Computed values

1. amorphous SiO2 with 4.1 F per nm², etch step (*O)SiF3 + Cl(g) → *O• + SiClF3(g) (Cl• breaking the last Si-O back bond, from the Si side; once the site has reacted with 1 HF), at a site where one Si atom starts bonded to F at 1.56, F at 1.56, F at 1.57, O at 1.60 Å, 1.45 nm² cell: transition-state theory on ωB97M-V//r²SCAN+rVV10 (remark: r2SCAN+rVV10 missed its lab check on barriers; one patch of a glass that a learned potential made; one site of one small amorphous model; semilocal DFT tends to lower or remove radicals' barriers; the products lie above the transition state; the surface is metastable, as it has a lower form; without the halogen atom's spin-orbit coupling) log10 of the rate per vacant site in s⁻¹ for barrier crossing from the gas phase, 1 Torr and 25 °C -15.2, log10 of the rate per vacant site in s⁻¹ for barrier crossing from the gas phase, 1 Torr and 250 °C -7.0, log10 of the rate per vacant site in s⁻¹ for barrier crossing from the gas phase, 1 Torr and 600 °C -2.6